Simulation summary

At the r²SCAN+rVV10 level, Ca2CuO2Br2 in No. 139 shows a layer thickness between outermost nuclei of 5.96 Å, a layer strain when freed of -0.3 %, a layer spacing in the crystal of 8.60 Å and a shortest contact between layers of 3.83 Å.